hexagonal Cu5LaSn(10-10) surface (space group P6_3/mmc)
functional: r2SCAN meta-GGA
surface energy per unit area: 1.22 J/m²

rhombohedral AlPd(11-20) surface
functional: r²SCAN+rVV10
surface energy per unit area: 1.79 J/m²

hexagonal ErIrPb(11-21) surface (space group P-62m)
functional: RPBE
RPBE ΔE_ads(*H): -0.539 eV
RPBE adsorption energy of CO: -1.82 eV
RPBE adsorption energy of H relative to that of CO: 1.28 eV

triclinic AgAs2Se6V (space group P1)
functional: r²SCAN+rVV10
E_exf per unit area: 17.3 meV Å⁻²

MgTi3N4 (space group C2/m)
functional: r2SCAN meta-GGA
volume per atom: 9.5 Å³ per atom

monoclinic Co2MnSe4 (space group C2/m)
functional: r²SCAN+rVV10
max. atomic moment: 4.03 μ_B
magnetization: 0.47 T
magnitude of the spin polarisation of the Fermi-level density of states: 100 %
lowest energy among non-FM spin configurations, referenced to FM: 9 meV per magnetic atom

hexagonal Bi2FeTb6 (space group P-62m)
functional: r2SCAN meta-GGA
formation energy from the elements: -0.52 eV atom⁻¹

orthorhombic AsPSnZn(001) surface (space group I2_12_12_1)
functional: r2SCAN meta-GGA
remark: may be polar
surface energy per unit area: 0.96 J/m²